Calculated properties

r2SCAN predicts that an O atom (bonded to 2 In and 2 Zn; 2.32 Å from the defect) at an O vacancy (charge +2; the missing O was bonded to 2 In, 1 Ga and 1 Zn; nearest metals Zn at 2.0 Å, In at 2.4 Å, Ga at 2.6 Å, In at 2.8 Å and Zn at 3.2 Å) in amorphous InGaZnO<sub>4</sub> cooled from the melt at 3 K/ps (remark: such values missed their lab check; a learned potential made the glass) has a quadrupole coupling C_Q of ¹⁷O of -3.79 MHz and a field-gradient asymmetry η of 0.18.